| Crystal | Space group | experiment | Theory | Result |
|---|---|---|---|---|
| barium digermanide | No. 62 | band gap = 1.0 eV (orthorhombic) | HSE06 | computed minimum vertical gap between the valence and conduction bands 1.06 eV |
| Na4LiAlS4 | No. 23 | - | HSE06 | volume 21 Å³/atom |